Computed values

At the SevenNet-0 (machine-learned potential) level, tetragonal LiPd2BiO4 [P4/nmm] shows a formation energy from the elements of -1.05 eV per atom.
According to r2SCAN+D3(BJ), a nanosheet of rhombohedral BiSbSeTe2 [R3m] (1 layer) (remark: doubtful: it includes the strain energy of another functional's geometry) has a formation energy from the elements of -0.20 eV per atom.
At the revTPSS level, a nanosheet of trigonal MgI2O6 [P3] (1 layer) (remark: doubtful: it includes the strain energy of another functional's geometry) shows a formation energy from the elements of -0.80 eV per atom.
At the rev-vdW-DF2 level, monoclinic SnGeS2Se2 [Pm] shows a formation energy from the elements of -0.29 eV per atom.
According to r2SCAN+D3(BJ), trigonal magnesium germanium nitride (MgGeN2) [P3m1] has a formation energy from the elements of -0.56 eV per atom.
According to PET-OMAD-S (machine-learned potential), monoclinic Sc4InN5 [C2/m] has a formation energy from the elements of -1.63 eV per atom.
According to PET-OMat-S (machine-learned potential), AuCu2AsSe3S [Cm] has a formation energy from the elements of -0.07 eV per atom.
According to DFT (PBEsol), tetragonal Cu2TlS2 [I4/mmm] has a formation energy from the elements of -0.29 eV per atom.
According to MACE-MPA-0 (machine-learned potential), a nanosheet of hexagonal ReSTe [P63mc] (1 layer) (remark: doubtful: it includes the strain energy of another functional's geometry) has a formation energy from the elements of 0.01 eV per atom.
According to DFT (PBE), VCoNiSi6 [I4mm] has a formation energy from the elements of -0.31 eV per atom.
According to DFT-LDA, InGaS3 [R3c] has a formation energy from the elements of -0.66 eV per atom.
According to WC, trigonal LaY2Al3O9 [P-3m1] (remark: doubtful: it includes the strain energy of another functional's geometry) has a formation energy from the elements of -3.40 eV per atom.
At the PET-OMAD-S (machine-learned potential) level, TiTaSi4 [C2/m] shows a formation energy from the elements of -0.55 eV per atom.
At the SevenNet-l3i5 (machine-learned potential) level, Fe3Ni4 [R3m] shows a formation energy from the elements of 0.02 eV per atom.
At the DFT-LDA level, monoclinic In3Ga4AlN8 [Pm] (remark: doubtful: it includes the strain energy of another functional's geometry) shows a formation energy from the elements of -0.77 eV per atom.
According to DFT (PBE), rhombohedral MgInAlO4 [R3m] has a formation energy from the elements of -2.37 eV per atom.